Cu1 La1 Ni1 Y1 in Amm2 / r2SCAN-L (remark: doubtful) / Fermi-surface average of vF 3.021 10⁵ m/s
In1 Sn2 in I4/mmm / r2SCAN+rVV10+SOC (remark: doubtful) / Fermi-surface average of vF 11.39 10⁵ m/s
Ir1 Rh1 in Pmmn / rev-vdW-DF2 (remark: doubtful) / Fermi-surface average of vF 4.537 10⁵ m/s
In1 Ni1 Y2 in P4/mmm / DFT (PBEsol) (remark: doubtful) / Fermi-surface average of vF 4.093 10⁵ m/s
Cu1 Ru1 Zn2 in R-3m / HSEsol / Fermi-surface average of vF 6.926 10⁵ m/s
Sr2AgGa in P4/mmm / v2-sregTM (remark: doubtful) / Fermi-surface average of vF 3.899 10⁵ m/s
Co1 Ru1 Sc2 in P4/mmm / r2SCAN-L (remark: doubtful) / Fermi-surface average of vF 4.526 10⁵ m/s
L12 AgCu3 / DFT (PBEsol) (remark: doubtful) / Fermi-surface average of vF 8.434 10⁵ m/s
Ru1 Sc2 Sn1 in P4/mmm / r2SCAN meta-GGA / Fermi-surface average of vF 5.328 10⁵ m/s
VPt3 in Pm-3m / DFT (PBEsol) (remark: doubtful) / Fermi-surface average of vF 2.501 10⁵ m/s
In1 Ti3 in Pm-3m / PBEsol+SOC (remark: doubtful) / Fermi-surface average of vF 1.902 10⁵ m/s
Ag1 Hf1 Zr2 in P4/mmm / DFT-LDA (remark: doubtful) / Fermi-surface average of vF 2.583 10⁵ m/s
ordered PdIn0.5Al0.5 in P4/mmm / HISS (remark: doubtful) / Fermi-surface average of vF 11.43 10⁵ m/s
BaSrPt in P3m1 / HSE06 hybrid DFT (remark: doubtful) / Fermi-surface average of vF 4.481 10⁵ m/s
Al1 Zn3 in P4/mmm / mBEEF (remark: doubtful) / Fermi-surface average of vF 12.16 10⁵ m/s
Au1 Zr3 in P4/mmm / HISS+SOC (remark: doubtful) / Fermi-surface average of vF 3.176 10⁵ m/s
Sn1 Te3 in P4/mmm / MS-PBEl (remark: doubtful) / Fermi-surface average of vF 10.22 10⁵ m/s
TiVCrMn in P4mm / HSE06 hybrid DFT / Fermi-surface average of vF 5.083 10⁵ m/s
In1 Sn1 in I41/amd / DFT-LDA / Fermi-surface average of vF 11.81 10⁵ m/s
Al3 Zn1 in P4/mmm / r2SCAN meta-GGA (remark: doubtful) / Fermi-surface average of vF 10.97 10⁵ m/s
Bi2 Hg1 in P-3m1 / HISS+SOC (remark: doubtful) / Fermi-surface average of vF 5.268 10⁵ m/s
Ag1 Mg1 Sr2 in P4/mmm / r2SCAN meta-GGA (remark: doubtful) / Fermi-surface average of vF 4.126 10⁵ m/s
Sn3 Te1 in P4/mmm / r2SCAN+SOC (remark: doubtful) / Fermi-surface average of vF 8.114 10⁵ m/s
Ag1 Ba2 in P-3m1 / HSE06 hybrid DFT (remark: doubtful) / Fermi-surface average of vF 3.752 10⁵ m/s
Ba3Ca in P4/mmm / r2SCAN+SOC (remark: doubtful) / Fermi-surface average of vF 1.930 10⁵ m/s
Co2 Y1 Zr1 in P4/mmm / r2SCAN-L (remark: doubtful) / Fermi-surface average of vF 4.953 10⁵ m/s
Ca1 Ru1 Y2 in P4/mmm / r2SCAN meta-GGA (remark: doubtful) / Fermi-surface average of vF 2.944 10⁵ m/s
Al1 Pd1 Zr2 in P4/mmm / HSE12s (remark: doubtful) / Fermi-surface average of vF 4.320 10⁵ m/s
Ca2AuGa in P4/mmm / DFT (PBEsol) (remark: doubtful) / Fermi-surface average of vF 5.544 10⁵ m/s
Ga1 Rh1 Sr2 in R3m / vdW-DF-cx (remark: doubtful) / Fermi-surface average of vF 4.258 10⁵ m/s
Sc2 Zn1 Zr1 in P4/mmm / DFT (PBEsol) (remark: doubtful) / Fermi-surface average of vF 2.346 10⁵ m/s
Ag1 Cu1 Sc1 Y1 in F-43m / DFT-LDA (remark: doubtful) / Fermi-surface average of vF 3.913 10⁵ m/s